First-principles data

Task: estimate the DFT-r2SCAN result for the (1 1 0) facet of LaTa2Fe3 (space group P4/mmm) (8.6-Å-thick slab).
Answer: work function 3.54 eV

Q: What does DFT-r2SCAN give for Ag3BiSe4 (space group I-42m)?
A: The density of states within about 0.4 eV of the Fermi level is 0.549 states/eV per atom.

Q: What does optPBE-vdW give for the (1 1 0) facet of Sr2MgBi2 (space group Cmc21) (9.4-Å-thick slab)?
A: The calculated band gap is 0.48 eV.

Q: What does DFT-HSE06 give for the (010) surface of Sr3InAlSi2 (space group Imm2) (11.9 Å film) (remark: doubtful: it includes the strain energy of another functional's geometry)?
A: The surface energy is 0.83 J/m2.

Task: estimate the GAM result for the (1 1 0) facet of K2LiGaAs2 (space group Cmce) (9.6-Å-thick slab).
Answer: ionization energy 3.17 eV

Q: What does r2SCAN+D3(BJ) give for the (1 0 0) facet of V5Si (space group Cmmm) (8.1-Å-thick slab)?
A: The density of states within about 0.2 eV of the Fermi level is 0.888 states/eV per atom.

Task: estimate the DFT-HSE06 result for CaRhP (space group P213) (remark: doubtful: it includes the strain energy of another functional's geometry).
Answer: formation energy -1.18 eV/atom

Task: estimate the rVV10 result for Hf2SnSSe5 (space group Cm) (remark: without LO-TO splitting).
Answer: highest zone-center phonon frequency 284 cm-1

Task: estimate the r2SCAN+rVV10 result for the neutral F vacancy (V_F) (next to 1 Ca, 8 F, 2 La and 1 Na) in NaCaLaF6 (space group P3) (supercell of 27 atoms).
Answer: net spin moment of the cell 1 μB and largest spin moment on one atom 0.086 μB

Task: estimate the DFT-PBEsol result for Be2Zn2Te3S (space group Cm).
Answer: mean electronic relative permittivity 7.869 and long-wavelength refractive index (mean over directions) 2.805

Q: What does DFT (LDA) give for the (0 1 0) facet of HgZn3SSe3 (space group Cm) (8.0-Å-thick slab)?
A: The ionization energy is 5.92 eV.

Task: estimate the DFT (LDA) result for an Ir substitutional on Si (Ir_Si) in chalcopyrite-type ZnSiP2 (1 out of 10) (remark: doubtful: the moment doesn't fit the electron count, so bands are partly filled on this k-mesh).
Answer: net spin moment of the cell 0.775 μB and largest spin moment on one atom 0.221 μB

Q: What does DFT-r2SCAN give for the neutral Ir vacancy (V_Ir) in Fe7Ir (space group I4/mmm) (32-atom cell, Ir-rich growth conditions)?
A: The formation energy is 2.99 eV.

Task: estimate the DFT-PBEsol result for the (010) surface of Ga2Al2AsSb3 (space group Cm) (4.3 Å film).
Answer: calculated smallest direct gap 1.417 eV

Q: What does DFT-r2SCAN give for Hf2ZrW3N6 (space group P3)?
A: The formation energy is -1.18 eV/atom.

Q: What does DFT-r2SCAN give for the neutral N vacancy (V_N) (site 3 of 4) in TaNb4CN4 (space group I4mm) (50-atom supercell, referenced to the pure elements)?
A: The formation energy is 1.51 eV.